{"compound": "tetragonal ordered K0.5Na0.5InTe2", "space_group": "I422, tetragonal", "method": "PBEsol+D3(BJ)", "remark": "doubtful: it includes the strain energy of another functional's geometry", "energy of mixing from KInTe2 and NaInTe2 in the I4/mcm structure [meV/atom]": 6.203}
{"compound": "tetragonal WGeSi", "space_group": "I4mm, tetragonal", "system": "Sb on the Ge site, 1 in 9", "method": "r2SCAN+SOC", "density of states within about 0.4 eV of the Fermi level [states/eV per atom]": 0.173}
{"compound": "monoclinic Fe2PtNi", "space_group": "C2/m, monoclinic", "method": "PBE", "remark": "without LO-TO splitting", "top optical phonon [cm⁻¹]": 245}
{"compound": "monoclinic KAgSb2S4", "space_group": "C2, monoclinic", "system": "(100) surface, 13.6 Å film", "method": "r2SCANh", "calculated smallest direct gap [eV]": 2.307}
{"compound": "cubic ordered Mg0.75Zn0.25Te", "space_group": "P-43m, cubic", "system": "Hg on the Mg site, 1 in 12", "method": "HSE06@PBE", "calculated widest gap near the Fermi level [eV]": 2.378, "calculated gap between filled and empty levels [eV]": 2.378}
{"compound": "orthorhombic ordered Mg0.25Cd0.75S", "space_group": "Amm2, orthorhombic", "system": "In on the Cd site (site 2 of 2), 16.7% In", "method": "PBE", "lattice constant a [Å]": 4.184, "lattice constant b [Å]": 8.370, "lattice constant c [Å]": 11.82, "mean distance from the doped site to its 4 nearest neighbours [Å]": 2.603, "change in volume per atom [%]": 2.281}
{"compound": "β-Sn", "space_group": "I41/amd", "system": "Al substituting for Sn, 12.5% Al", "method": "PBEsol", "density of states within about 0.4 eV of the Fermi level [states/eV per atom]": 0.500}
{"compound": "monoclinic ordered Hf0.5Zr0.5S2", "space_group": "C2/m, monoclinic", "system": "two-dimensional structure, 2 layers", "method": "PBE0@PBE", "electron affinity [eV]": 4.60}